First-principles data

Compound & Symmetry & System & Functional & Remark & Result \\
\hline
WBO$_4$ & I4$_1$/amd & - & HSE06 & - & computed minimum vertical gap between the valence and conduction bands 2.49 eV; bandgap calculated with spin–orbit coupling (SOC) 1.90 eV \\
U$_4$Co$_4$GaAl & P4/m & - & PBEsol & - & computed energy band gap 0.00 eV \\
CrMoF$_7$ & C222$_1$ & - & r2SCAN+U+rVV10 & - & computed energy band gap 2.07 eV \\
WO3 & Fd-3m & - & derived from DFT (r2SCAN) & - & band gap of the r2SCAN starting point for G0W0 3.01 eV \\
KLiLa$_5$MoTc$_4$O$_{18}$(001) slab & P1 & - & r2SCAN & may be polar & γ$_{surf}$ 1.21 J/m² \\
Mn$_3$Fe$_2$SiC(311) slab & Fd-3m & - & r2SCAN & - & γ$_{surf}$ 2.12 J/m² \\
ZnSn$_2$SiO$_5$ & P-1 & - & r2SCAN+rVV10 & - & ΔE$_f$ -1.93 eV atom⁻¹ \\
Fr$_2$InCmCl$_6$ & Fm-3m & compare: mixture & LDA & - & computed E$_g$ (LDA) 1.22 eV \\
ScZrTaN$_4$ & P4$_1$22 & spin-restricted & r2SCAN & - & ΔE$_f$ -1.64 eV atom⁻¹ \\
Mn$_6$Fe$_2$W$_3$O$_{18}$ & P1 & - & r2SCAN+U & - & mass per unit volume 6.37 g cm⁻³; E$_{hull}$ (compound itself excluded from the hull) 42 meV atom⁻¹ \\
MnSnVO6 & P-31c & - & r2SCAN+U+rVV10 & - & volume 11.5 Å³ per atom \\
LaW$_2$As$_5$ & P-1 & - & r2SCAN+rVV10 & - & mass per unit volume 8.69 g cm⁻³; E$_{hull}$ (compound itself excluded from the hull) 103 meV atom⁻¹; cohesive energy of the solid 4.98 eV atom⁻¹; DOS at the Fermi level 0.49 per eV per atom \\
Y$_4$Co$_5$Ru(021) slab & C2 & - & r2SCAN & - & γ$_{surf}$ 1.42 J/m² \\
BaHfAg$_4$ & Pmma & - & PET-MAD, harmonic, on a structure that the potential relaxed and DFT didn't & - & MLIP-predicted lowest ω$_{opt}$(Γ) (< 0 if imaginary) -3 cm^-1; highest Γ-point phonon frequency without LO-TO splitting (machine-learning potential) 178 cm^-1; lowest vibrational wavenumber among modes that double the unit cell (machine-learned force field, negative when imaginary) -16 cm^-1; frequency of the most unstable phonon mode with a machine-learned interatomic potential (negative, or 0 if all modes are stable) -16 cm^-1; maximum phonon frequency (machine-learning potential) 178 cm^-1 \\
SrCuC & P-1 & - & r2SCAN & - & mass per unit volume 5.13 g cm⁻³; E$_{hull}$ (compound itself excluded from the hull) 45 meV atom⁻¹; cohesive energy of the solid 4.51 eV atom⁻¹; DOS at the Fermi level 0.21 per eV per atom \\
FeAlVO$_5$ & C2/c & - & r2SCAN+U & - & ΔE$_f$ -2.38 eV atom⁻¹ \\
Zn$_3$CoTaN$_4$ & P-42m & - & r2SCAN & - & mass per unit volume 7.35 g cm⁻³; E$_{hull}$ (compound itself excluded from the hull) 295 meV atom⁻¹; cohesive energy of the solid 4.21 eV atom⁻¹ \\
Ru$_2$TaIn & Fm-3m & - & r2SCAN & - & mass per unit volume 13.04 g cm⁻³; E$_{hull}$ (compound itself excluded from the hull) -83 meV atom⁻¹; cohesive energy of the solid 6.17 eV atom⁻¹ \\
Ca2MoCu & Cmcm & - & r2SCAN & - & volume 27.3 Å³ per atom \\
CuGa3O6 & P-31m & - & r2SCAN & - & volume 10.2 Å³ per atom \\
InAlSnO$_4$ & Pnma & - & r2SCAN+rVV10 & - & mass per unit volume 5.72 g cm⁻³; E$_{hull}$ (compound itself excluded from the hull) 202 meV atom⁻¹; cohesive energy of the solid 5.14 eV atom⁻¹ \\
AuGeNbO$_5$ & P-3 & - & r2SCAN & - & magnetic moment per atom 0.00 Bohr magnetons per atom \\
Mn3Ir9B4 & R3m & - & r2SCAN & - & noncollinear stabilization energy relative to the most stable collinear configuration 20.6 meV per magnetic atom; frozen-geometry noncollinear (NCL) energy gain 21.7 meV per magnetic atom; E(lowest coplanar or collinear) − E(noncoplanar) 0.0 meV per magnetic atom; energy lowering from the trial's own spin structure to the most stable one found, whether collinear or non-collinear 20.6 meV per magnetic atom; ∠(S$_i$, S$_j$) for the closest spins that are neither parallel nor antiparallel 120 degrees; net magnetic moment per magnetic atom with unconstrained spin directions 0.00 μ_B \\
Y$_7$Ge & P2$_1$/c & - & r2SCAN & - & mass per unit volume 4.57 g cm⁻³; E$_{hull}$ (compound itself excluded from the hull) 48 meV atom⁻¹; cohesive energy of the solid 4.35 eV atom⁻¹; DOS at the Fermi level 0.73 per eV per atom \\